amorphous Al2O3 (7.2 F nm⁻²), reaction Al(OCH3)3* → Al vacancy + Al(OCH3)3(g) at a top Al atom (originally bonded to 2 O and 2 F), A = 1.11 nm² per surface cell
functional: RPBE//r²SCAN+rVV10
remark: not checked against measurements; a state may be metastable; one patch of a glass that a learned potential made; the surface is metastable, as it has a lower form
etch product desorption energy: 1.28 eV